r2SCAN+rVV10 run on Cd2BeTe3 [Cc] finished: shear modulus = 20 GPa, Young's modulus = 52 GPa
r²SCAN run on SbTa3 [#129] finished: shear modulus = 37 GPa, Young's modulus = 93 GPa
r²SCAN run on Pt2TiZn [#139] finished: shear modulus = 85 GPa, Young's modulus = 226 GPa
r²SCAN run on N3YZr2 [#129] finished: shear modulus = 150 GPa, Young's modulus = 367 GPa
r²SCAN run on OsRu2W [#40] finished: shear modulus = 191 GPa, Young's modulus = 486 GPa
r²SCAN run on Ca3F2Nb4O12 [#15] finished: shear modulus = 54 GPa, Young's modulus = 139 GPa
r²SCAN run on VRu3Ir2 [Cmcm] finished: shear modulus = 194 GPa, Young's modulus = 488 GPa
r²SCAN run on Ag4Au9Ga2 [P31m] finished: shear modulus = 16 GPa, Young's modulus = 47 GPa
r2SCAN+rVV10 run on La5N4O [#87] finished: shear modulus = 72 GPa, Young's modulus = 182 GPa
r2SCAN+rVV10 run on HgSe4Y2 [#227] finished: shear modulus = 17 GPa, Young's modulus = 47 GPa
r2SCAN+rVV10 run on La2PtN2 [I4/mmm] finished: shear modulus = 59 GPa, Young's modulus = 153 GPa
r2SCAN+rVV10 run on LaLuS3 [Pnma] finished: shear modulus = 36 GPa, Young's modulus = 92 GPa
r²SCAN run on Ba2Mg14Pt8Cu21 [R-3m] finished: shear modulus = 31 GPa, Young's modulus = 81 GPa
r²SCAN run on BaO6Pa2 [#62] finished: shear modulus = 44 GPa, Young's modulus = 115 GPa
r²SCAN run on GeLiNbO5 [#62] finished: shear modulus = 51 GPa, Young's modulus = 131 GPa
r2SCAN+rVV10 run on Li2O6RbSc3 [#194] finished: shear modulus = 69 GPa, Young's modulus = 172 GPa
r2SCAN+rVV10 run on Ba7O21Ta6 [#166] finished: shear modulus = 79 GPa, Young's modulus = 202 GPa
r2SCAN+rVV10 run on NTe3Y3 [#14] finished: shear modulus = 24 GPa, Young's modulus = 62 GPa
r²SCAN run on O13Ti2V4 [#12] finished: shear modulus = 73 GPa, Young's modulus = 192 GPa
r2SCAN+rVV10 run on FeHfTe [#216] finished: shear modulus = 89 GPa, Young's modulus = 226 GPa
r²SCAN run on NaNi34Zn23GaGe5 [Cmmm] finished: shear modulus = 69 GPa, Young's modulus = 182 GPa
r2SCAN+rVV10 run on AsLa3Te3 [#198] finished: shear modulus = 32 GPa, Young's modulus = 82 GPa
r²SCAN run on Al6Be2HfRu3 [#191] finished: shear modulus = 87 GPa, Young's modulus = 221 GPa
r²SCAN run on Ni2SbTe [P-3m1] finished: shear modulus = 22 GPa, Young's modulus = 54 GPa